SrPbTi2O6 (space group P4/mmm), (001) plane strained biaxially by -0.75% | DFT-PBE | energy relative to the unstrained structure: 1.557 meV atom⁻¹ | direction-averaged in-plane stress σ_ip (positive for tension): -2.569 GPa
Cu2FeSnS4 (space group Fmm2), [100] axis strained uniaxially by +0.5% | MACE-MPA-0 (machine-learned potential) | energy relative to the unstrained structure: 0.101 meV atom⁻¹ | σ (uniaxial, tension positive): 0.323 GPa
Al2AsSb (space group R3m), (0001) plane strained biaxially by +1.6% | DFT-PBE | energy relative to the unstrained structure: 5.037 meV atom⁻¹ | direction-averaged in-plane stress σ_ip (positive for tension): 1.865 GPa
alpha-Na2CO3, (0001) plane strained biaxially by +4.5% | DFT-PBE | energy relative to the unstrained structure: 16.72 meV atom⁻¹ | direction-averaged in-plane stress σ_ip (positive for tension): 4.547 GPa
Nb3AlC2 (space group P63/mmc), under biaxial strain of +2% in the (0001) plane, other dimensions fixed | CHGNet 0.3.0 (machine-learned potential) | energy relative to the unstrained structure: 11.40 meV atom⁻¹ | direction-averaged in-plane stress σ_ip (positive for tension): 6.031 GPa
GaAlP2 (space group P-4m2), [100] axis strained uniaxially by +3% | WC | energy relative to the unstrained structure: 7.142 meV atom⁻¹ | σ (uniaxial, tension positive): 3.691 GPa
thortveitite (Sc2Si2O7), under biaxial strain of -3% in the (001) plane, other dimensions fixed | rigid-ion Morse (force field) | energy relative to the unstrained structure: 27.37 meV atom⁻¹ | direction-averaged in-plane stress σ_ip (positive for tension): -13.58 GPa
YLuSi2O7 (space group C2), (001) plane strained biaxially by +0.8% | PET-OMAD-S (machine-learned potential) | energy relative to the unstrained structure: 0.913 meV atom⁻¹ | direction-averaged in-plane stress σ_ip (positive for tension): 1.431 GPa
Ag3Cu3Sn2 (space group Amm2), +1% biaxial strain in the (010) plane | DFT-PBE (remark: doubtful) | energy relative to the unstrained structure: 0.691 meV atom⁻¹
HgZnTe2 (space group R3m), (0001) plane strained biaxially by +2.4% | DFT-PBE | energy relative to the unstrained structure: 8.191 meV atom⁻¹ | direction-averaged in-plane stress σ_ip (positive for tension): 1.580 GPa
Hf3ZrO8 (space group I-42m), under biaxial strain of +3% in the (100) plane, other dimensions fixed | DFT-PBEsol | energy relative to the unstrained structure: 24.80 meV atom⁻¹ | direction-averaged in-plane stress σ_ip (positive for tension): 10.39 GPa
WMo3S8 (space group Imm2), (010) plane strained biaxially by -1.5% | optB86b-vdW (remark: doubtful: it includes the strain energy of another functional's geometry) | energy relative to the unstrained structure: 13.23 meV atom⁻¹
Sn3Ge4Si3 (space group Cm), (11-20) plane strained biaxially by +1% | DFT-r2SCAN | energy relative to the unstrained structure: 1.894 meV atom⁻¹ | direction-averaged in-plane stress σ_ip (positive for tension): 1.349 GPa
Pb5Se3Te2 (space group C2/m), (0001) plane strained biaxially by -1.6% | PET-OMat-S (machine-learned potential) | energy relative to the unstrained structure: 2.776 meV atom⁻¹ | direction-averaged in-plane stress σ_ip (positive for tension): -0.884 GPa
LaAu2Si2 (space group I4/mmm), -1.5% biaxial strain in the (001) plane | PET-MAD-S 1.6 (machine-learned potential) | energy relative to the unstrained structure: 4.844 meV atom⁻¹ | direction-averaged in-plane stress σ_ip (positive for tension): -2.761 GPa
MoSSe (space group P-3m1), [0001] axis strained uniaxially by +3% | PBE+D3(BJ) | energy relative to the unstrained structure: 2.424 meV atom⁻¹ | σ (uniaxial, tension positive): 1.471 GPa
Sr2HfFeO6 (space group Fm-3m), under biaxial strain of +1.6% in the (001) plane, other dimensions fixed | SevenNet-0 (machine-learned potential) | energy relative to the unstrained structure: 4.304 meV atom⁻¹ | direction-averaged in-plane stress σ_ip (positive for tension): 3.455 GPa
Al8AsP3Sb4 (space group R3m), [11-20] axis strained uniaxially by +1% | DFT-PBE (remark: doubtful: it includes the strain energy of another functional's geometry) | energy relative to the unstrained structure: -1.048 meV atom⁻¹
beta-Y2Si2O7, [010] axis strained uniaxially by +1% | DFT-PBEsol | energy relative to the unstrained structure: 0.390 meV atom⁻¹ | σ (uniaxial, tension positive): 0.930 GPa
Tl (space group P63/mmc), +1% biaxial strain in the (0001) plane | PW91 (remark: doubtful) | energy relative to the unstrained structure: 0.462 meV atom⁻¹
ZnSiO3 (space group C2/m), [010] axis strained uniaxially by +2% | PET-MAD-S 1.6+D3(BJ) (machine-learned potential) | energy relative to the unstrained structure: 3.497 meV atom⁻¹ | σ (uniaxial, tension positive): 5.904 GPa
LaZnSbS (space group P4/nmm), (100) plane strained biaxially by -3% | DFT-PBE | energy relative to the unstrained structure: 5.786 meV atom⁻¹ | direction-averaged in-plane stress σ_ip (positive for tension): -1.157 GPa
Ge2As2Te5 (space group P-3m1), (0001) plane strained biaxially by -3% | rev-vdW-DF2 | energy relative to the unstrained structure: 14.47 meV atom⁻¹ | direction-averaged in-plane stress σ_ip (positive for tension): -2.904 GPa
MgZn5O6 (space group P3m1), (0001) plane strained biaxially by -2% | rigid-ion Morse (force field) | energy relative to the unstrained structure: 5.685 meV atom⁻¹ | direction-averaged in-plane stress σ_ip (positive for tension): -4.014 GPa